Computed values

Formula  Symmetry  Case  Method  Remark  Result
Y<sub>4</sub>PSe<sub>2</sub>S  P2/m, monoclinic  As-on-P substitution (AsP), 1 in 4  rVV10  -  density of states within about 0.4 eV of the Fermi level 0.391 states/eV per atom
anti-CdI2-type Ti2O  P-3m1  Au substituting for Ti, 25% Au  DFT-LDA  -  density of states within about 0.4 eV of the Fermi level 0.638 states/eV per atom
spinel VMg<sub>2</sub>O<sub>4</sub>  -  Mn-on-Mg substitution (Mn<sub>Mg</sub>), 1 in 8  r2SCAN meta-GGA  doubtful: this method may have relaxed the cell to another structure than the given one  density of states within about 0.4 eV of the Fermi level 0.245 states/eV per atom
Al<sub>2</sub>InSc<sub>5</sub>  I4/mcm, tetragonal  -  MS0  -  density of states within about 0.4 eV of the Fermi level 0.884 states/eV per atom
TiPdGe  P31m  Nb substituting for Ti, 1 in 9  DFT (PBEsol)  -  density of states within about 0.4 eV of the Fermi level 0.613 states/eV per atom
WVO4  Pmn21  -  HSE06 hybrid DFT  -  density of states within about 0.4 eV of the Fermi level 0.108 states/eV per atom; spin polarisation near the Fermi level 32.52 %; largest spin moment on one atom 1.517 μB
RhCr<sub>2</sub>N  P-6m2, hexagonal  neutral Rh vacancy defect (VRh), 36-atom cell  r2SCAN meta-GGA  -  density of states within about 0.4 eV of the Fermi level 0.928 states/eV per atom
Al<sub>6</sub>Cu<sub>3</sub>Rh  P3m1, trigonal  In-on-Al substitution (InAl) (site 1 of 6), 1 in 18  HISS  -  density of states within about 0.4 eV of the Fermi level 0.147 states/eV per atom